Calculated properties

double perovskite FeCrLa2O6 in R-3, no. 148, neutral La vacancy defect (Vac_{La}), 30-atom cell, from the pure elements / DFT-PBEsol / formation energy 7.75 eV
MoS2, neutral S vacancy in a sheet, under -2.4% of biaxial strain in its plane, 36-atom cell, S-rich / DFT-PBE / formation energy 2.31 eV
Pt3TaS2Se6 in Pm, no. 6, neutral Pt vacancy defect (Vac_{Pt}) (next to 2 S and 4 Se), 36-atom cell, from the pure elements / PET-MAD-S 1.6 (machine-learned potential) (remark: doubtful: it includes the strain energy of another functional's geometry) / formation energy 3.65 eV
Si2P2O in Cmc2_1, no. 36, neutral Cu interstitial (Cu_{i}), 30-atom cell, from the pure elements / MACE-MPA-0 (machine-learned potential) / formation energy 0.26 eV
Ag2CuAl9 in P4/mmm, neutral Al vacancy (site 3 of 4), 24-atom cell, from the pure elements / DFT-PBEsol / formation energy 0.49 eV
TaKO3 in Pm-3m, no. 221, neutral K vacancy defect (Vac_{K}), 35-atom cell, from the pure elements / DFT-PBE / formation energy 4.16 eV
Zr2SeTe3 in P3m1, neutral Cu interstitial, 24-atom cell, from the pure elements / PET-MAD-S 1.6 (machine-learned potential) (remark: doubtful: it includes the strain energy of another functional's geometry) / formation energy 0.35 eV
CrLiSSe in R3m, no. 160, neutral Li interstitial (Li_{i}), 28-atom cell, from the pure elements / MACE-MPA-0 (machine-learned potential) / formation energy -0.57 eV
ordered Ta0.5Nb0.5As0.5P0.5 in Cm, no. 8, neutral As-on-Nb antisite defect (As_{Nb}) (next to 2 As and 4 P), 36-atom cell, from the pure elements / MACE-MPA-0+D3(BJ) (machine-learned potential) / formation energy 3.34 eV
WHfS2Se2 in P3m1, no. 156, neutral Se vacancy defect (Vac_{Se}) (next to 3 W), 24-atom cell, from the pure elements / r2SCAN+rVV10 (remark: doubtful: it includes the strain energy of another functional's geometry) / formation energy 4.11 eV
SnGeSb4Te8 in C2/m, neutral Sb-on-Te antisite (site 1 of 4), 42-atom cell, from the pure elements / SevenNet-l3i5 (machine-learned potential) (remark: doubtful: it includes the strain energy of another functional's geometry) / formation energy 0.48 eV
Al3NO3 in R-3m, neutral N vacancy, 56-atom cell, from the pure elements / vdW-DF-cx (remark: doubtful: it includes the strain energy of another functional's geometry) / formation energy 6.57 eV
WNbSSe3 in P3m1, no. 156, neutral S interstitial (S_{i}), 24-atom cell, from the pure elements / r2SCAN+rVV10 (remark: doubtful: it includes the strain energy of another functional's geometry) / formation energy 2.39 eV
Si2CGe in P3m1, neutral Ge vacancy (site 2 of 3), 36-atom cell, from the pure elements / DFT (LDA) (remark: doubtful: it includes the strain energy of another functional's geometry) / formation energy -1.71 eV
ZrSnS4 in Imma, neutral H interstitial, 24-atom cell, from the pure elements / DFT-PBE (remark: doubtful: it includes the strain energy of another functional's geometry) / formation energy -0.11 eV
Ru6NbTi5 in I4/mmm, no. 139, neutral Ti vacancy defect (Vac_{Ti}) (site 2 of 3), 24-atom cell, from the pure elements / DFT-PBEsol / formation energy 3.55 eV
ordered Ta0.4Nb0.6N in P-6m2, no. 187, neutral N vacancy defect (Vac_{N}) (site 1 of 3), 40-atom cell, from the pure elements / DFT-PBE / formation energy 4.48 eV
Ti2Ni2AlP in R3m, neutral Ti vacancy (4-fold site), 24-atom cell, from the pure elements / DFT-r2SCAN / formation energy 3.50 eV
Al5P3As2 in Cm, neutral P vacancy (site 3 of 3), 30-atom cell, from the pure elements / SevenNet-0 (machine-learned potential) / formation energy 3.80 eV
ordered PbSn2S1.5Se1.5 in Pm, no. 6, neutral Sn vacancy defect (Vac_{Sn}) (site 4 of 4), 24-atom cell, from the pure elements / DFT-PBE / formation energy 1.08 eV
Ge2Si in Cm, no. 8, neutral Ge vacancy defect (Vac_{Ge}) (next to 1 Ge and 3 Si), 30-atom cell, Ge-rich / DFT-PBE / formation energy 3.27 eV
ReMoNb2S8 in Pmm2, no. 25, neutral Mo-on-Nb antisite defect (Mo_{Nb}) (site 1 of 2), 24-atom cell, from the pure elements / r2SCAN+rVV10 (remark: doubtful: it includes the strain energy of another functional's geometry) / formation energy 0.55 eV
MnB2 in P6/mmm, no. 191, neutral B vacancy defect (Vac_{B}), 24-atom cell, B-rich / SevenNet-l3i5 (machine-learned potential) / formation energy -0.03 eV
LaPd5 in P6/mmm, neutral La-on-Pd antisite (6-fold site), 36-atom cell, La-rich / DFT-PBEsol / formation energy -1.30 eV